Calculated properties

1. La2Pd2O5 in P42/m: DFT-r2SCAN net magnetic moment 0.00 μB/atom
2. Mn$_{5}$Ga in Cmmm: DFT-r2SCAN largest atomic moment 3.84 μB, magnetisation 0.00 T, size of the spin polarisation at Fermi level 0.00 %, lead of parallel spins over the best other order -144 meV per magnetic atom
3. RaErAuTe$_{3}$ in Cmcm: r2SCAN+rVV10 formation energy -1.40 eV/atom
4. Ti3SiC2 in P63/mmc: DFT-r2SCAN density 4.51 g/cm³, energy above competing phases -9 meV/atom, cohesive energy 6.59 eV/atom, states at Fermi level 0.36 per eV per atom; vs experiment: density 4.5 g/cm³ (312 MAX phase)
5. MnNi7 in Fm-3m: DFT-r2SCAN shear modulus 102 GPa, Young's modulus 263 GPa
6. CeHoSi in I4/mmm: r2SCAN+rVV10 (remark: 4f moments left out; the magnetic order is undecided) net magnetic moment 0.24 μB/atom
7. CsNa$_{3}$Au in R$\bar{3}$m: r2SCAN+rVV10 volume 40.7 Å³/atom
8. SrMg2N2 in P-3m1: G0W0 with the Wannier-Mott model (from r2SCAN) (remark: with the binding by the Wannier-Mott model) calculated optical gap by G0W0 and the Bethe-Salpeter equation 3.33 eV, energy of the lowest direct exciton by G0W0 and the Bethe-Salpeter equation 3.33 eV